r2SCAN predicts that a complex of one nitrogen vacancy and 2 hydrogen atoms near the interface of Si₂N₂O on Si(001) (Si side of interface 1, d = 0.2 Å) (remark: one site in one model; the passivant doesn't stay bonded at the defect; the same calculation in HSE06 missed its lab check) has a thermodynamic transition level ε(+1/0) relative to the Si valence band maximum of 0.46 eV.
PBEsol predicts that the band of the C-H stretch of CH bonded to two C and Ru (the higher in wavenumber of 2 such; one mode per cell) at the reacting site after the step Ru(chd)(CO)3 → Ru(chd)(CO)2* + CO (chd = 1,3-cyclohexadiene) on hydroxylated α-Al₂O₃(0001) slab bearing 15.3 bridging OH per square nanometer of surface (slab model with a cell area of 1.4 nm²) (remark: not checked against measurements; the product may have lower forms) has an IIR per cell (E ⊥ surface) of 0.4 km/mol.
r²SCAN on HSE06 geometries gives the C(Si)–Cl(C) complex in 4H-CSi (4H polytype, charge 0, spin 1/2, on the hexagonal site of C and the quasi-cubic site of Si, about Cs symmetry, nucleus: Si with 4 C at 1.88 to 1.91 Å and 1 Si at 2.65 Å, 2.65 Å from the atom with the most spin, mean of 2 alike) (remark: the isotropic part lacks core polarization) a ²⁹Si isotropic hyperfine coupling constant of -18.2 MHz and an anisotropic HF interaction constant b for ²⁹Si (defined by A∥ = a + 2b) of -1.08 MHz.
rev-vdW-DF2 gives the reaction Zr(N(CH3)2)4(g) + Si2H6(g) → ZrSi2(s) + 4 CH3NCH2(g) + 5 H2(g) (remark: this method missed its lab check, putting depositions too far uphill) an electronic energy change of the reaction, ΔE of 4.00 eV, a Gibbs free energy change at 200 °C for gaseous reactants and products each at 1 bar of -0.95 eV, a Gibbs free energy change at 300 °C for gaseous reactants and products each at 1 bar of -1.82 eV and a Gibbs free energy change at 400 °C for gaseous reactants and products each at 1 bar of -2.70 eV.
HSE06 predicts that the Si(C)–Vac(C) complex in diamond (C) (spin magnetic moments of 1 and 0 μB in charge states -1 and -2, respectively) (remark: such values missed their lab check) has a full width at half maximum of the emission band at 0 K for electron capture at charge -1 of 0.22 eV and an emission FWHM at 0 K for hole capture in charge state -2 of 0.21 eV.
rev-vdW-DF2 gives CH₃NH* splitting into CH₃* and NH* on the (110) facet of D0₂₃-ZrAl₃, Al-terminated (remark: not checked against measurements) an energy change of the surface reaction, each species adsorbed on its own of -0.19 eV.
PBEsol predicts that the band of the bend of OH bonded to two Hf (the lower in wavenumber of 2 such; one mode per cell) at the reacting site before the step O-H* + AlEt3 → O-AlEt2* + C2H6 on (1̄11) facet of monoclinic HfO₂ hydroxylated to 2.3 terminal and 2.3 bridging OH sites per nm² (slab model with a cell area of 1.3 nm²) (remark: such values missed their lab check in r2SCAN+rVV10) has a harmonic frequency of 1021 1/cm.
r2SCAN gives polar orthorhombic (Pca21) ZrO2 with Sr on 3.12% of the cation sites and Nb on 6.25% of the cation sites (stress-free, one quasi-random Zr29Nb2SrO64 cell, uniform polarization reversal through the tetragonal structure) (remark: not checked against measurements) a polarization reversal barrier of 32.7 meV per formula unit, an E_reversed − E_initial (dopants fixed in place) of -5.4 meV per formula unit and a half the switched polarization along c of 51.1 μC/cm².
HSE06 on r²SCAN geometries gives an In atom (bonded to 5 O and 1 H; to 6 O without the defect; 2.14 Å from the defect) at an O vacancy holding two H (charge 0; as two H on metals; the missing O was bonded to 2 In and 2 Ga; nearest metals Ga at 2.2 Å, In at 2.3 Å, In at 2.4 Å, Ga at 2.5 Å and In at 3.4 Å) in amorphous mixed oxide of indium, gallium and zinc in the atomic proportions 2:3:1 (remark: such values missed their lab check, which had only other elements; a learned potential made the glass) a quadrupole coupling constant C_Q of ¹¹⁵In of 168 MHz.
harmonic transition-state theory on r²SCAN+rVV10//rev-vdW-DF2 gives the elementary step SiH₃Cl* → SiH₂Cl* + H* on NbSi₂(101̄2) (Si termination) with N(CH₃)₂ pre-adsorbed at 3.9 per nm² (periodic surface cell of 1.53 square nanometres) (remark: the same calculation in rev-vdW-DF2 missed its lab check on clean surfaces' barriers; the layer rearranges into a higher form than its reference, and a lower one may exist; any barrier to entering the layer is left out) a log10(sr) at 300 °C, with sr the reactive sticking coefficient without blocking by the layer of -2.3.
RPBE predicts that substitutional Ti at the Al site of the Σ5 (210)[001] symmetric tilt grain boundary in CsCl-type NiAl (areal solute density 1/0.73 nm⁻²) (remark: not checked against measurements) has a Δ(2γ_int) per solute atom in the Rice-Wang model, solute at its most stable site on either fracture surface (negative = embrittling) of 0.44 eV.
ωB97M-V/SMD//B3LYP-D4 predicts that the Si–O bond-breaking reaction between H₃PO₄ and Si(OH)₃-OH with participation of H₃O⁺ under aqueous conditions (3 additional explicit water molecules, 1 M preassociated etchant, associative pathway) (remark: this method missed its lab check) has a TS1 electronic energy relative to the free reactants (Si-O bond forms) of -0.6 kJ/mol, an electronic energy ΔE of the addition intermediate referenced to the free reactants of -21.4 kJ/mol and a relative electronic energy of TS2 (Si-O scission, separated reactants as zero) of -24.3 kJ/mol.